Simulation summary

Task: estimate the scalar-relativistic r2SCAN result for an isolated system of one neutral vanadium atom and one neutral cesium atom (lowest-energy electronic solution found, head-on encounter, energy as ECM) (remark: not checked against measurements).
Answer: r_min(E = 300 eV) 0.873 Å, r_min(E = 1000 eV) 0.616 Å and r_min(E = 3000 eV) 0.4369 Å

Task: estimate the scalar-relativistic PBE0 result for an isolated pair of neutral Na and Lu atoms (lowest electronic state found, head-on collision, by centre-of-mass energy) (remark: not checked against measurements).
Answer: r_min(E = 1000 eV) 0.520 Å and r_min(E = 3000 eV) 0.3571 Å

Q: What does scalar-relativistic CCSD(T) give for an isolated system of one neutral beryllium atom and one neutral xenon atom (lowest-energy electronic solution found, head-on encounter, energy as ECM) (remark: not checked against measurements)?
A: The r_min(E = 1 eV) is 2.423 Å, the r_min(E = 3 eV) is 1.937 Å, the r_min(E = 10 eV) is 1.526 Å, the r_min(E = 30 eV) is 1.204 Å, the r_min(E = 100 eV) is 0.859 Å and the r_min(E = 300 eV) is 0.605 Å.

Q: What does scalar-relativistic CCSD(T) give for an isolated system of one neutral molybdenum atom and one neutral lutetium atom (lowest-energy electronic solution found, head-on encounter, energy as ECM) (remark: not checked against measurements; less sure, as one determinant describes the pair poorly)?
A: The r_min(E = 1 eV) is 1.878 Å and the r_min(E = 3 eV) is 1.776 Å.

Task: estimate the scalar-relativistic Hartree-Fock result for an isolated system of one neutral phosphorus atom and one neutral iridium atom (lowest-energy electronic solution found, head-on encounter, energy as ECM) (remark: not checked against measurements).
Answer: r_min(E = 1000 eV) 0.581 Å and r_min(E = 3000 eV) 0.4085 Å

Q: What does scalar-relativistic MP2 give for an isolated system of one neutral calcium atom and one neutral iodine atom (lowest-energy electronic solution found, head-on encounter, energy as ECM) (remark: not checked against measurements)?
A: The r_min(E = 1 eV) is 2.104 Å, the r_min(E = 3 eV) is 2.006 Å, the r_min(E = 10 eV) is 1.795 Å, the r_min(E = 30 eV) is 1.513 Å, the r_min(E = 100 eV) is 1.171 Å and the r_min(E = 300 eV) is 0.874 Å.

Task: estimate the scalar-relativistic Hartree-Fock result for an isolated pair of neutral Br atoms (lowest electronic state found, head-on collision, by centre-of-mass energy) (remark: not checked against measurements).
Answer: r_min(E = 1 eV) 1.935 Å, r_min(E = 3 eV) 1.822 Å, r_min(E = 10 eV) 1.627 Å, r_min(E = 30 eV) 1.399 Å, r_min(E = 100 eV) 1.113 Å and r_min(E = 300 eV) 0.847 Å

Task: estimate the scalar-relativistic MP2 result for an isolated system of one neutral chromium atom and one neutral lead atom (lowest-energy electronic solution found, head-on encounter, energy as ECM) (remark: not checked against measurements; lacks spin-orbit coupling, which matters here).
Answer: r_min(E = 1 eV) 2.114 Å, r_min(E = 3 eV) 1.961 Å, r_min(E = 10 eV) 1.714 Å, r_min(E = 30 eV) 1.456 Å and r_min(E = 100 eV) 1.158 Å

Task: estimate the scalar-relativistic MP2 result for an isolated pair of neutral Mn and Ir atoms (lowest electronic state found, head-on collision, by centre-of-mass energy) (remark: not checked against measurements; lacks spin-orbit coupling, which matters here).
Answer: r_min(E = 30 eV) 1.278 Å and r_min(E = 100 eV) 1.062 Å

Q: What does scalar-relativistic LDA give for an isolated pair of neutral C and Ca atoms (lowest electronic state found, head-on collision, by centre-of-mass energy) (remark: not checked against measurements)?
A: The r_min(E = 1000 eV) is 0.3201 Å and the r_min(E = 3000 eV) is 0.1919 Å.

Q: What does scalar-relativistic LDA give for an isolated system of one neutral germanium atom and one neutral krypton atom (lowest-energy electronic solution found, head-on encounter, energy as ECM) (remark: not checked against measurements)?
A: The r_min(E = 1000 eV) is 0.608 Å and the r_min(E = 3000 eV) is 0.4224 Å.

Task: estimate the scalar-relativistic LDA result for an isolated system of one neutral silicon atom and one neutral rhenium atom (lowest-energy electronic solution found, head-on encounter, energy as ECM) (remark: not checked against measurements).
Answer: r_min(E = 300 eV) 0.795 Å, r_min(E = 1000 eV) 0.564 Å and r_min(E = 3000 eV) 0.3951 Å